First-principles data

PBEsol+DMFT predicts that a tellurium dopant on a chlorine site (TeCl) (site 2 of 2) in NiCl₂ [P6₃mc] (1 in 16) has a largest lasting magnetic moment of any d shell in the paramagnetic regime of 1.882 μ_B and a max. d-shell μ_inst of 1.915 μ_B. PBEsol+DMFT gives MnTe₂ [P3̄m1] a largest lasting magnetic moment of any d shell in the paramagnetic regime of 3.320 μ_B and a max. d-shell μ_inst of 3.515 μ_B. PBEsol+DMFT gives a neutral magnesium vacancy (VMg) (next to 12 Co, 1 Mg and 3 Nb) in Co₈NbMg₃ [P3m1] (36-atom cell) a largest lasting magnetic moment of any d shell in the paramagnetic regime of 0.578 μ_B and a max. d-shell μ_inst of 1.794 μ_B. PBEsol+DMFT gives a (001)-oriented surface of AlNi₂Pt₆ [C2/m] (7.7 Å film) a largest lasting magnetic moment of any d shell in the paramagnetic regime of 0.336 μ_B, a max. d-shell μ_inst of 1.062 μ_B and a ratio of the quasiparticle effective mass to the band mass of 1.416. PBEsol+DMFT predicts that Ni₅Pd₂Fe₂ [C2/m] has a largest lasting magnetic moment of any d shell in the paramagnetic regime of 2.673 μ_B and a max. d-shell μ_inst of 2.852 μ_B. PBEsol+DMFT predicts that MnCO₃ [P2/c] (remark: not the ground state) has a largest lasting magnetic moment of any d shell in the paramagnetic regime of 4.868 μ_B and a max. d-shell μ_inst of 4.881 μ_B. PBEsol+DMFT predicts that a neutral Ir vacancy (site 2 of 2) in Zr2CrIr2CuAl2 [P-4m2] (32-atom cell) has a largest lasting magnetic moment of any d shell in the paramagnetic regime of 3.415 μ_B and a max. d-shell μ_inst of 3.670 μ_B. PBEsol+DMFT gives an antimony dopant on an arsenic site (SbAs) (next to 3 Hf and 3 Mn) in HfMnAs₂ [P3̄m1] (1 in 16) a largest lasting magnetic moment of any d shell in the paramagnetic regime of 3.747 μ_B and a max. d-shell μ_inst of 3.873 μ_B. PBEsol+DMFT predicts that Ni₄MnGe [C2/m] has a largest lasting magnetic moment of any d shell in the paramagnetic regime of 3.215 μ_B and a max. d-shell μ_inst of 3.443 μ_B. PBEsol+DMFT gives Nb substituting for Si (6-fold site) in gamma-Si3N4 [Fd-3m] (4.17% Nb) a largest lasting magnetic moment of any d shell in the paramagnetic regime of 0.887 μ_B and a max. d-shell μ_inst of 1.567 μ_B. PBEsol+DMFT gives a (010)-oriented surface of Nb₂YO₆ [C2/m] (3.8 Å film) a largest lasting magnetic moment of any d shell in the paramagnetic regime of 0.263 μ_B, a max. d-shell μ_inst of 1.425 μ_B and a ratio of the quasiparticle effective mass to the band mass of 1.462. PBEsol+DMFT predicts that a vanadium dopant on a titanium site in SnB₂TiO₆ [R3̄] (1 in 4) has a largest lasting magnetic moment of any d shell in the paramagnetic regime of 1.007 μ_B and a max. d-shell μ_inst of 1.529 μ_B.